DFT results

When adsorbed RuO(Me-amd) on ruthenium (10-15) (Me-amd: N,N'-dimethylacetamidinate) is calculated with rev-vdW-DF2, the shortest bond between an Ru atom of the adsorbate and an Ru atom of the surface is 2.53 Å, the nearest-neighbour N_ads–Ru_surf distance is 2.09 Å, the nearest-neighbour C_ads–Ru_surf distance is 2.11 Å, the nearest-neighbour O_ads–Ru_surf distance is 1.97 Å, the length of the longest C-N bond within the adsorbed species is 1.48 Å and the C–C bond length in the adsorbate is 1.51 Å.